formula; space group; system; functional; remark; result
bixbyite In2O3; -; complex formed by an indium monovacancy and a gallium substitutional on indium, first In site 6-coordinate by O, mean 2.19 Å, second In site 6-coordinate by O, mean 2.19 Å, spin-only moments 1 μB (charge -2) and 0 μB (charge -3), charge -3 in a higher-lying local minimum; r2SCAN meta-GGA; one charge is never the lowest (negative U); "generalized coordinate change ΔQ, charge states -2/-3 2.84 amu^½ Å; maximum ionic displacement between the -2 and -3 charge states 0.18 Å"
CdTe; -; antimony substitutional on cadmium, N↑ − N↓ equivalent to 1 μB at q = +2 and 0 μB at q = +1; HISS; -; "generalized coordinate change ΔQ, charge states +2/+1 3.15 amu^½ Å; maximum ionic displacement between the +2 and +1 charge states 0.10 Å"
interstitial O near the a-ZrO2/a-SiO2 interface; -; amorphous ZrO2 layer, 0.8 Å away from interface 1, bonded to 2 oxygen when the charge is +2 and to 3 zirconium when it is -2; HSE06 hybrid DFT; "one site in one model; a metastable level; the defect moves or rebonds away from this site; not converged with the cell's size; its depth differs with its charge; this method missed its lab check; includes rebonding"; offset ΔQ of the potential energy minima in the configuration coordinate diagram, 0/-1 23.5 amu^½ Å
rhombohedral perovskite AlLaO3; -; magnesium substitutional on aluminum, N↑ − N↓ equivalent to 2 μB at q = +1 and 1 μB at q = 0; HSE06 hybrid DFT; -; "generalized coordinate change ΔQ, charge states +1/0 2.73 amu^½ Å; maximum ionic displacement between the +1 and 0 charge states 0.18 Å"
ZnGaInO4; P2/m, #10; complex formed by the hydrogen interstitial and a nitrogen substitutional on oxygen, with an ordered cation distribution, O site with local environment 2 Ga + 2 Zn, mean neighbour distance 2.03 Å, net spin moment 1 μB when the charge is +1 and 0 μB when it is 0, in a metastable geometry when it is 0; HISS; "one charge is never the lowest (negative U); the pair isn't bound at some charges"; "generalized coordinate change ΔQ, charge states +1/0 5.06 amu^½ Å; maximum ionic displacement between the +1 and 0 charge states 0.47 Å"
interstitial H near the interface of amorphous La2O3 on amorphous SiO2; -; 1.6 Å into the amorphous La2O3 from interface 1, bonded to 1 La + 1 O at charge +1, bonded to 3 La at charge -1; HSE06 hybrid DFT; "one site in one model; not converged with the cell's size; its depth differs with its charge; this method missed its lab check; includes rebonding"; offset ΔQ of the potential energy minima in the configuration coordinate diagram, +1/-1 18.5 amu^½ Å
cassiterite (SnO2); -; scandium substitutional on tin, N↑ − N↓ equivalent to 2 μB at q = +1 and 1 μB at q = 0; r2SCAN meta-GGA; "a lower electronic state was found; one charge would lose its carrier to a band; depends on the cell's size"; "generalized coordinate change ΔQ, charge states +1/0 0.55 amu^½ Å; maximum ionic displacement between the +1 and 0 charge states 0.02 Å"
alpha-quartz SiO2; -; complex formed by the lithium interstitial and a sulfur substitutional on oxygen, N↑ − N↓ equivalent to 1 μB at q = 0 and 0 μB at q = -1; DD-r2SCAN; one charge is never the lowest (negative U); "generalized coordinate change ΔQ, charge states 0/-1 5.08 amu^½ Å; maximum ionic displacement between the 0 and -1 charge states 0.41 Å"
GaAs; -; complex formed by an arsenic monovacancy and a gallium antisite on the arsenic site, net magnetization 1 μB (q = 0), 0 μB (q = -1), metastable geometry for q = -1; HISS; -; "generalized coordinate change ΔQ, charge states 0/-1 3.72 amu^½ Å; maximum ionic displacement between the 0 and -1 charge states 0.26 Å"
Hf-site Zn near the a-HfO2/a-In3GaZn2O8 interface; -; layer: amorphous HfO2, distance from interface 2: 1.7 Å, bonded atoms: 6 O; HSE06 hybrid DFT; "one site in one model; a metastable level; involves a charge at which the stack's own anions bond to each other; not converged with the cell's size; this method missed its lab check; includes rebonding"; offset ΔQ of the potential energy minima in the configuration coordinate diagram, +2/+1 9.6 amu^½ Å
GaN; -; complex formed by a sulfur substitutional on nitrogen and a fluorine substitutional on nitrogen, N↑ − N↓ equivalent to 1 μB at q = +2 and 0 μB at q = +1; r2SCAN meta-GGA; "one charge is never the lowest (negative U); the pair isn't bound at some charges"; "generalized coordinate change ΔQ, charge states +2/+1 3.56 amu^½ Å; maximum ionic displacement between the +2 and +1 charge states 0.47 Å"
anatase TiO2; -; germanium substitutional on titanium, N↑ − N↓ equivalent to 1 μB at q = +1 and 0 μB at q = 0; HSE06 hybrid DFT; -; "generalized coordinate change ΔQ, charge states +1/0 2.39 amu^½ Å; maximum ionic displacement between the +1 and 0 charge states 0.20 Å"
baddeleyite-type HfO2; -; complex formed by a tungsten substitutional on hafnium and a silicon substitutional on hafnium, net magnetization 1 μB (q = +1), 2 μB (q = 0), metastable geometry for q = 0; DD-r2SCAN; -; "generalized coordinate change ΔQ, charge states +1/0 1.81 amu^½ Å; maximum ionic displacement between the +1 and 0 charge states 0.16 Å"
interstitial H near the interface of amorphous Al2O3 on SnO(001); -; 0.0 Å into the SnO from interface 1, bonded to 1 O at charge +1, bonded to 1 Sn at charge -1; HSE06+D3(BJ); "one site in one model; a metastable level; includes a wider rearrangement of the stack; the H stays a proton, with its electrons on the stack's own atoms; this method missed its lab check; includes rebonding"; offset ΔQ of the potential energy minima in the configuration coordinate diagram, 0/-1 14.5 amu^½ Å
α-Al2O3; -; gold substitutional on aluminum, N↑ − N↓ equivalent to 0 μB at q = +2 and 1 μB at q = +1; r2SCAN meta-GGA; -; "generalized coordinate change ΔQ, charge states +2/+1 1.51 amu^½ Å; maximum ionic displacement between the +2 and +1 charge states 0.15 Å"
interstitial O near the a-HfO2/a-In2O3 interface; -; 1.4 Å from interface 1 in a-In2O3, coordinated by 2 In and 1 O in the +2 charge state and by 4 In in the -2 charge state; HSE06 hybrid DFT; "one site in one model; the glass itself may hold the carrier; includes a wider rearrangement of the stack; the defect moves or rebonds away from this site; not converged with the cell's size; its depth differs with its charge; this method missed its lab check; includes rebonding"; offset ΔQ of the potential energy minima in the configuration coordinate diagram, +2/0 34.6 amu^½ Å
beta-Ga2O3; C2/m, #12; complex formed by an oxygen monovacancy and a carbon substitutional on oxygen, first O site 3-coordinate by Ga, mean 1.91 Å, second O site 4-coordinate by Ga, mean 2.01 Å, spin-only moments 1 μB (charge +1) and 0 μB (charge 0), charge +1 in a higher-lying local minimum; HISS; one charge is never the lowest (negative U); "generalized coordinate change ΔQ, charge states +1/0 3.24 amu^½ Å; maximum ionic displacement between the +1 and 0 charge states 0.21 Å"
4H-SiC; -; complex formed by a silicon monovacancy and a phosphorus substitutional on silicon, Si h site and Si k site, spin polarization 3 μB at q=0, 2 μB at q=-1, metastable atomic arrangement at q=-1; r2SCAN meta-GGA; the spin is unsure; "generalized coordinate change ΔQ, charge states 0/-1 0.64 amu^½ Å; maximum ionic displacement between the 0 and -1 charge states 0.05 Å"
AlN; -; potassium substitutional on aluminum, N↑ − N↓ equivalent to 0 μB at q = +2 and 1 μB at q = +1; HSE06 hybrid DFT; "the spin is unsure; may be a broken-symmetry spin state"; "generalized coordinate change ΔQ, charge states +2/+1 1.21 amu^½ Å; maximum ionic displacement between the +2 and +1 charge states 0.10 Å"
ordered Hf0.5Zr0.5O2; Pc, #7; nitrogen substitutional on oxygen, O site, CN = 2 Hf + 2 Zr, ⟨d⟩ = 2.19 Å, M = 1 μB (q = 0) and 0 μB (q = -1), metastable geometry for q = 0; r2SCAN meta-GGA; one charge is never the lowest (negative U); "generalized coordinate change ΔQ, charge states 0/-1 2.86 amu^½ Å; maximum ionic displacement between the 0 and -1 charge states 0.12 Å"
c-BN; -; copper substitutional on boron, N↑ − N↓ equivalent to 3 μB at q = +1 and 2 μB at q = 0; HSE06 hybrid DFT; -; "generalized coordinate change ΔQ, charge states +1/0 0.77 amu^½ Å; maximum ionic displacement between the +1 and 0 charge states 0.07 Å"
zinc-blende InP; F-43m; Ni on In's site, net spin 3 μB at charge 0 and 2 μB at charge -1; HSE06 hybrid DFT; -; "generalized coordinate change ΔQ, charge states 0/-1 2.15 amu^½ Å; maximum ionic displacement between the 0 and -1 charge states 0.16 Å"
interstitial H near the interface of amorphous SiO2 on β-Ga2O3(010); -; 0.0 Å into the β-Ga2O3 from interface 2, bonded to 1 O at charge +1, bonded to 1 Ga at charge -1; HSE06 hybrid DFT; "one site in one model; one charge is only metastable; this method missed its lab check; includes rebonding"; offset ΔQ of the potential energy minima in the configuration coordinate diagram, +1/-1 7.9 amu^½ Å
Si; -; complex formed by substitutional carbon and substitutional bismuth, N↑ − N↓ equivalent to 0 μB at q = +1 and 1 μB at q = 0; DD-r2SCAN; -; "generalized coordinate change ΔQ, charge states +1/0 1.80 amu^½ Å; maximum ionic displacement between the +1 and 0 charge states 0.29 Å"
ZnO; -; complex formed by an oxygen monovacancy and a silver substitutional on zinc, N↑ − N↓ equivalent to 1 μB at q = 0 and 0 μB at q = -1; DD-r2SCAN; one charge is never the lowest (negative U); "generalized coordinate change ΔQ, charge states 0/-1 3.73 amu^½ Å; maximum ionic displacement between the 0 and -1 charge states 0.27 Å"
interstitial H near the interface of amorphous HfO2 on monolayer WSe2; -; 5.3 Å into the amorphous HfO2 from interface 1, bonded to 1 O at charge +1, bonded to 3 Hf at charge -1; HSE06+D3(BJ); "one site in one model; one charge is only metastable; its depth differs with its charge; this method missed its lab check; includes rebonding"; offset ΔQ of the potential energy minima in the configuration coordinate diagram, +1/0 9.5 amu^½ Å
β-Si3N4; -; complex formed by a phosphorus substitutional on silicon and a germanium substitutional on silicon, N↑ − N↓ equivalent to 0 μB at q = +1 and 1 μB at q = 0; DD-r2SCAN; one charge is never the lowest (negative U); "generalized coordinate change ΔQ, charge states +1/0 2.48 amu^½ Å; maximum ionic displacement between the +1 and 0 charge states 0.23 Å"
monoclinic ZrO2; P21/c, #14; magnesium substitutional on zirconium, N↑ − N↓ equivalent to 2 μB at q = +2 and 1 μB at q = +1; DD-r2SCAN; the same atoms are lower as another defect; "generalized coordinate change ΔQ, charge states +2/+1 2.65 amu^½ Å; maximum ionic displacement between the +2 and +1 charge states 0.16 Å"
oxygen vacancy (V_O) in the vicinity of the Si2N2O/Si(001) interface; -; layer: amorphous Si2N2O, distance from interface 1: 0.3 Å, bonded atoms: 2 Si; HSE06 hybrid DFT; "one site in one model; a metastable level; includes a wider rearrangement of the stack; the carrier is trapped on other atoms nearby; this method missed its lab check"; offset ΔQ of the potential energy minima in the configuration coordinate diagram, +1/0 2.3 amu^½ Å
Hf-site Sc near the a-HfO2/a-InGaZn4O7 interface; -; layer: amorphous HfO2, distance from interface 1: 0.7 Å, bonded atoms: 5 O; HSE06 hybrid DFT; "one site in one model; involves a charge at which the stack's own anions bond to each other; this method missed its lab check; includes rebonding"; offset ΔQ of the potential energy minima in the configuration coordinate diagram, +1/-1 12.9 amu^½ Å
Si-site In near the a-SiO2/a-InGaZnO4 interface; -; layer: amorphous SiO2, distance from interface 2: 5.8 Å, bonded atoms: 4 O; HSE06 hybrid DFT; "one site in one model; a metastable level; involves a charge at which the stack's own anions bond to each other; not converged with the cell's size; this method missed its lab check; includes rebonding"; offset ΔQ of the potential energy minima in the configuration coordinate diagram, +1/0 21.2 amu^½ Å
interstitial O near the interface of orthorhombic Hf0.5Zr0.5O2(100) on amorphous Al2O3; -; 2.4 Å into the amorphous Al2O3 from interface 1, bonded to 4 Al at charge 0, bonded to 3 Al at charge -2; HSE06 hybrid DFT; "one site in one model; a metastable level; not converged with the cell's size; this method missed its lab check; includes rebonding"; offset ΔQ of the potential energy minima in the configuration coordinate diagram, 0/-1 6.8 amu^½ Å